Computed values

Q: What does r2SCAN and r2SCAN+rVV10 give for WMo3Se2S6 (space group P3m1) (remark: signs depend on the cell's orientation)?
A: The electronic part of the linear electro-optic coefficient r33 is -0.19 pm/V, the electronic part of the linear electro-optic coefficient r22 is 0.16 pm/V, the electronic part of the linear electro-optic coefficient r51 is -0.06 pm/V and the electronic part of the linear electro-optic coefficient r13 is -0.03 pm/V.

Q: What does r²SCAN give for rhombohedral ZnAlPSe (space group No. 160) (remark: signs depend on the cell's orientation)?
A: The electronic part of the linear electro-optic coefficient r33 is -1.76 pm/V, the electronic part of the linear electro-optic coefficient r22 is 1.31 pm/V, the electronic part of the linear electro-optic coefficient r51 is 1.00 pm/V and the electronic part of the linear electro-optic coefficient r13 is 1.03 pm/V.

Q: What does r2SCAN and r2SCAN+rVV10 give for orthorhombic BaSrMgAs2 (space group No. 36) (remark: signs depend on the cell's orientation)?
A: The electronic part of the linear electro-optic coefficient r33 is 0.24 pm/V, the electronic part of the linear electro-optic coefficient r23 is 0.48 pm/V, the electronic part of the linear electro-optic coefficient r42 is 0.46 pm/V, the electronic part of the linear electro-optic coefficient r13 is 0.81 pm/V and the electronic part of the linear electro-optic coefficient r51 is 0.82 pm/V.

Task: estimate the r²SCAN result for Li2CdSnS4 (space group Pmn21) (remark: signs depend on the cell's orientation).
Answer: electronic part of the linear electro-optic coefficient r33 2.15 pm/V, electronic part of the linear electro-optic coefficient r23 -1.18 pm/V, electronic part of the linear electro-optic coefficient r51 -0.75 pm/V, electronic part of the linear electro-optic coefficient r42 -1.10 pm/V and electronic part of the linear electro-optic coefficient r13 -0.73 pm/V

Q: What does r2SCAN and r2SCAN+rVV10 give for cubic BaCaAuBi (space group No. 216) (remark: signs depend on the cell's orientation)?
A: The electronic part of the linear electro-optic coefficient r41 is 0.86 pm/V.

Q: What does r²SCAN give for Al2CTe (space group I-42d) (remark: signs depend on the cell's orientation)?
A: The electronic part of the linear electro-optic coefficient r41 is 1.30 pm/V and the electronic part of the linear electro-optic coefficient r63 is 1.18 pm/V.

Task: estimate the r2SCAN and r2SCAN+rVV10 result for monoclinic Ge4SiS6 (space group No. 9) (remark: signs depend on the cell's orientation).
Answer: electronic part of the linear electro-optic coefficient r33 0.95 pm/V, electronic part of the linear electro-optic coefficient r42 -0.47 pm/V, electronic part of the linear electro-optic coefficient r21 -0.08 pm/V, electronic part of the linear electro-optic coefficient r51 -0.57 pm/V, electronic part of the linear electro-optic coefficient r53 -0.13 pm/V and electronic part of the linear electro-optic coefficient r31 -0.09 pm/V

Task: estimate the r2SCAN and r2SCAN+rVV10 result for orthorhombic Ag2GeSe2S (space group No. 36) (remark: signs depend on the cell's orientation).
Answer: electronic part of the linear electro-optic coefficient r33 -4.60 pm/V, electronic part of the linear electro-optic coefficient r51 3.32 pm/V, electronic part of the linear electro-optic coefficient r23 3.83 pm/V, electronic part of the linear electro-optic coefficient r13 3.69 pm/V and electronic part of the linear electro-optic coefficient r42 3.45 pm/V

Task: estimate the r2SCAN and r2SCAN+rVV10 result for tetragonal sodium tetraphenylboron (C24H20BNa) (space group No. 121) (remark: signs depend on the cell's orientation).
Answer: electronic part of the linear electro-optic coefficient r63 -0.12 pm/V and electronic part of the linear electro-optic coefficient r41 -0.14 pm/V

Task: estimate the r2SCAN and r2SCAN+rVV10 result for tetragonal AgAlSiTe4 (space group No. 82) (remark: signs depend on the cell's orientation).
Answer: electronic part of the linear electro-optic coefficient r41 -3.95 pm/V, electronic part of the linear electro-optic coefficient r63 -3.96 pm/V, electronic part of the linear electro-optic coefficient r51 1.52 pm/V and electronic part of the linear electro-optic coefficient r13 1.53 pm/V

Task: estimate the r²SCAN result for hexagonal caesium tetrafluoroaluminate (CsAlF4) (space group No. 189) (remark: signs depend on the cell's orientation).
Answer: electronic part of the linear electro-optic coefficient r11 -0.23 pm/V

Task: estimate the r2SCAN and r2SCAN+rVV10 result for monoclinic KYGeS4 (space group No. 4) (remark: signs depend on the cell's orientation).
Answer: electronic part of the linear electro-optic coefficient r22 -1.68 pm/V, electronic part of the linear electro-optic coefficient r32 0.70 pm/V, electronic part of the linear electro-optic coefficient r52 -0.07 pm/V, electronic part of the linear electro-optic coefficient r43 0.55 pm/V, electronic part of the linear electro-optic coefficient r12 0.33 pm/V and electronic part of the linear electro-optic coefficient r61 0.34 pm/V

Task: estimate the r²SCAN result for Ta9NbO25 (space group I-4) (remark: signs depend on the cell's orientation).
Answer: electronic part of the linear electro-optic coefficient r41 0.23 pm/V, electronic part of the linear electro-optic coefficient r63 0.22 pm/V, electronic part of the linear electro-optic coefficient r13 0.02 pm/V and electronic part of the linear electro-optic coefficient r51 0.02 pm/V

Q: What does r2SCAN and r2SCAN+rVV10 give for hexagonal molybdenum(IV) telluride (MoTe2) (space group No. 187) (remark: signs depend on the cell's orientation)?
A: The electronic part of the linear electro-optic coefficient r22 is 0.10 pm/V.

Q: What does r²SCAN give for rhombohedral Ag3NSeO3 (space group No. 161) (remark: signs depend on the cell's orientation)?
A: The electronic part of the linear electro-optic coefficient r33 is 0.46 pm/V, the electronic part of the linear electro-optic coefficient r13 is 0.90 pm/V, the electronic part of the linear electro-optic coefficient r22 is -2.20 pm/V and the electronic part of the linear electro-optic coefficient r51 is 0.88 pm/V.

Q: What does r²SCAN give for tetragonal Zr2FePdBi2 (space group No. 122) (remark: signs depend on the cell's orientation)?
A: The electronic part of the linear electro-optic coefficient r63 is -1.09 pm/V and the electronic part of the linear electro-optic coefficient r41 is -1.08 pm/V.

Q: What does r²SCAN give for Ba2Si3O8 (space group P21) (remark: signs depend on the cell's orientation)?
A: The electronic part of the linear electro-optic coefficient r22 is -0.08 pm/V, the electronic part of the linear electro-optic coefficient r63 is 0.01 pm/V, the electronic part of the linear electro-optic coefficient r43 is 0.04 pm/V, the electronic part of the linear electro-optic coefficient r41 is 0.01 pm/V, the electronic part of the linear electro-optic coefficient r12 is 0.01 pm/V and the electronic part of the linear electro-optic coefficient r61 is 0.01 pm/V.

Task: estimate the r2SCAN and r2SCAN+rVV10 result for orthorhombic CsHoSiS4 (space group No. 19) (remark: signs depend on the cell's orientation).
Answer: electronic part of the linear electro-optic coefficient r52 0.16 pm/V, electronic part of the linear electro-optic coefficient r63 0.13 pm/V and electronic part of the linear electro-optic coefficient r41 0.16 pm/V

Task: estimate the r²SCAN result for Ag2HgSiS4 (space group Pmn21) (remark: signs depend on the cell's orientation).
Answer: electronic part of the linear electro-optic coefficient r33 -3.12 pm/V, electronic part of the linear electro-optic coefficient r13 1.19 pm/V, electronic part of the linear electro-optic coefficient r51 1.12 pm/V, electronic part of the linear electro-optic coefficient r23 1.22 pm/V and electronic part of the linear electro-optic coefficient r42 1.11 pm/V

Task: estimate the r2SCAN and r2SCAN+rVV10 result for CdZn2Te3 (space group Cc) (remark: signs depend on the cell's orientation).
Answer: electronic part of the linear electro-optic coefficient r33 -4.46 pm/V, electronic part of the linear electro-optic coefficient r11 3.22 pm/V, electronic part of the linear electro-optic coefficient r62 -3.20 pm/V, electronic part of the linear electro-optic coefficient r21 -3.18 pm/V, electronic part of the linear electro-optic coefficient r23 2.25 pm/V and electronic part of the linear electro-optic coefficient r42 2.28 pm/V

Q: What does r²SCAN give for tetragonal LaYCu2O2Te2 (space group No. 99) (remark: signs depend on the cell's orientation)?
A: The electronic part of the linear electro-optic coefficient r13 is 0.34 pm/V, the electronic part of the linear electro-optic coefficient r33 is -0.39 pm/V and the electronic part of the linear electro-optic coefficient r51 is 0.40 pm/V.

Q: What does r2SCAN and r2SCAN+rVV10 give for triclinic SbSeS5 (space group No. 1) (remark: signs depend on the cell's orientation)?
A: The electronic part of the linear electro-optic coefficient r22 is -4.54 pm/V, the electronic part of the linear electro-optic coefficient r33 is -1.00 pm/V, the electronic part of the linear electro-optic coefficient r31 is 1.88 pm/V, the electronic part of the linear electro-optic coefficient r43 is -1.12 pm/V, the electronic part of the linear electro-optic coefficient r23 is -1.93 pm/V and the electronic part of the linear electro-optic coefficient r42 is -1.92 pm/V.

Q: What does r²SCAN give for rhombohedral Zn3InAlO6 (space group No. 160) (remark: signs depend on the cell's orientation)?
A: The electronic part of the linear electro-optic coefficient r33 is 0.69 pm/V, the electronic part of the linear electro-optic coefficient r22 is 0.02 pm/V, the electronic part of the linear electro-optic coefficient r13 is 0.04 pm/V and the electronic part of the linear electro-optic coefficient r51 is 0.04 pm/V.

Task: estimate the r²SCAN result for hexagonal calcium hexaluminate (CaAl12O19) (space group No. 186) (remark: signs depend on the cell's orientation).
Answer: electronic part of the linear electro-optic coefficient r33 0.03 pm/V, electronic part of the linear electro-optic coefficient r51 -0.04 pm/V and electronic part of the linear electro-optic coefficient r13 -0.04 pm/V